{"compound": "amorphous Al2O3 on an amorphous InGaZnO4 substrate", "system": "O atom (bonded to 3 Al at 1.75 to 2.02 Å; 2.8 Å from the defect's centre; 3.1 Å into the amorphous Al2O3 from the interface) at an O vacancy (charge 0; 2.0 Å into the amorphous Al2O3 from the interface) in a stack", "method": "PBEsol ΔSCF on HSE06 geometries", "remark": "atoms' shifts narrowly missed their lab check; one small model of the interface; includes a wider rearrangement of the stack; not converged with the cell's size", "core-level O 1s binding-energy shift (relative to the mean line inside the amorphous Al2O3 without the defect) [eV]": 0.04, "initial-state part of the O 1s shift (relative to the mean line inside the amorphous Al2O3 without the defect) [eV]": 0.27}
{"compound": "gaseous SeBr2", "system": "name: selenium dibromide", "method": "binary-encounter-Bethe (BEB) theory on G0W0 levels//ωB97X-D3(BJ)", "remark": "not checked against measurements", "total electron-impact ionization cross section at 10 eV [Å²]": 0.216, "total electron-impact ionization cross section at 12 eV [Å²]": 0.987, "total electron-impact ionization cross section at 15 eV [Å²]": 3.19, "total electron-impact ionization cross section at 20 eV [Å²]": 6.54, "total electron-impact ionization cross section at 30 eV [Å²]": 10.4, "total electron-impact ionization cross section at 50 eV [Å²]": 12.9}
{"compound": "amorphous oxide with a metal composition of In:Ga:Zn = 1:4:1", "system": "O atom (bonded to 2 Ga; 2.99 Å from the defect) at an O vacancy holding one H (charge -1; as H on metal; the missing O was bonded to 2 Ga and 1 Zn; nearest metals Ga at 1.3 Å, Ga at 1.7 Å, Zn at 2.1 Å, Ga at 3.0 Å and Ga at 3.5 Å)", "method": "HSE06 on r²SCAN geometries", "remark": "such values missed their lab check; a learned potential made the glass; metals trap two of the electrons, and in HSE06 such forms are almost never as stable as charge +1", "quadrupole coupling C_Q of ¹⁷O [MHz]": -5.27}
{"compound": "layered hexagonal (held flat) AlN with C on 4.17% of the anion sites and O on 4.17% of the anion sites", "system": "σ = 0, Al48C2N44O2 supercell", "method": "GGA-PBEsol", "remark": "not checked against measurements", "lattice constant a [Å]": 3.304, "lattice constant c [Å]": 4.164}
{"compound": "alpha-quartz SiO2", "system": "substitutional Al on the Si site complexed with substitutional S on the O site, spin-1/2 center with charge 0 and roughly C1 symmetry", "method": "PBEsol on HSE06 geometries", "net spin on all the Al atoms [electrons]": -0.01, "net spin on all the O atoms [electrons]": 0.25, "net spin on all the S atoms [electrons]": 0.74, "net spin on all the Si atoms [electrons]": 0.01}
{"compound": "monoclinic ZrO2", "system": "substitutional N on the O site complexed with substitutional Nb on the Zr site, q = -1, S = 1/2, 4-fold coordinated O site with a mean Zr–O distance of 2.21 Å, approximate C1 symmetry", "method": "PBEsol on HSE06 geometries", "net spin on all the N atoms [electrons]": 0.01, "net spin on all the Nb atoms [electrons]": 0.63, "net spin on all the O atoms [electrons]": 0.20, "net spin on all the Zr atoms [electrons]": 0.15}
{"compound": "reaction Al(iPr-amd)I* → Al(iPr-amd)* + I* on Al/Cu-terminated θ-CuAl2(101)", "system": "iPr-amd: N,N'-diisopropylacetamidinate", "method": "optB88-vdW//rev-vdW-DF2", "remark": "the same calculation in rev-vdW-DF2 missed its lab check; the top lies below the separated reactants or products", "activation barrier from the adsorbed reactant [eV]": 0.09}
{"compound": "a-GaZnO (Ga:Zn = 1:1)", "system": "Ga atom (neighbours O at 1.83, 1.84, 1.85 and 1.86 Å; nearest metal Ga at 2.99 Å; 4.79 Å from the defect) at an O vacancy holding one H (charge 0; as H on metal; the missing O was bonded to 1 Ga and 3 Zn; nearest metals Zn at 1.8 Å, Ga at 1.9 Å, Zn at 1.9 Å, Zn at 2.0 Å and Zn at 3.7 Å)", "method": "LAK on r²SCAN geometries", "remark": "not checked against measurements; a learned potential made the glass; it may ionize in a larger cell; the isotropic part lacks core polarization; this form is never the stable one in HSE06", "isotropic ⁶⁹Ga hyperfine coupling [MHz]": 72.5, "principal ⁶⁹Ga hyperfine value (smallest in size) [MHz]": 69.9, "principal ⁶⁹Ga hyperfine value (middle in size) [MHz]": 70.4, "principal ⁶⁹Ga hyperfine value (largest in size) [MHz]": 77.2}
{"compound": "rutile SnO2", "system": "substitutional Si on the Sn site, charge 0, D2h symmetry, local vibrational mode: the 3rd highest of 3, in a phonon gap", "method": "r²SCAN", "remark": "may lie within the host's longitudinal optical band", "share of the mode's kinetic energy (on the defect's Si)": 0.40, "share of the mode's kinetic energy (on an O 1.88 Å from the defect's Si, the higher in share of 2 such)": 0.07, "share of the mode's kinetic energy (on an O 1.88 Å from the defect's Si, the lower in share of 2 such)": 0.07, "share of the mode's kinetic energy (on an O 1.85 Å from the defect's Si, the highest in share of 4 such)": 0.04, "share of the mode's kinetic energy (on an O 1.85 Å from the defect's Si, the 2nd highest in share of 4 such)": 0.04, "share of the mode's kinetic energy (on an O 1.85 Å from the defect's Si, the 3rd highest in share of 4 such)": 0.04}
{"compound": "a free-standing (111) film of 5 cation layers cut from polar orthorhombic (Pca21) HfO2", "system": "polar axis c, with 1 × (O replaced by N on the positive face and H⁺ added on the negative face) per 45 Å² cell", "method": "r²SCAN on r²SCAN+rVV10 geometries", "remark": "not checked against measurements; sensitive to the arrangement of H", "vacuum level at the polarization's positive face minus that at its negative face [eV]": 0.46}
{"compound": "outward migration of boron at W(100)", "system": "1.2 B/nm², subsurface (≤ 2.15 Å deep) → surface, most stable site of each", "method": "rev-vdW-DF2", "remark": "not checked against measurements; a host atom moved far off its site; the saddle leads to a state with a displaced host atom", "overall barrier (without zero-point energy) [eV]": 0.72, "zero-point correction to the barrier [eV]": -0.04, "rate prefactor (300 °C) [s⁻¹]": 1.1e+13}
{"compound": "reactant complex of the gas-phase protolysis NbH3Cp2 + HI → NbH3CpI + CpH", "system": "spin multiplicity 1", "method": "ωB97M-V//ωB97X-D3(BJ)", "remark": "not checked against measurements", "enthalpy at 298 K relative to the separated reactants [kJ/mol]": -21.8}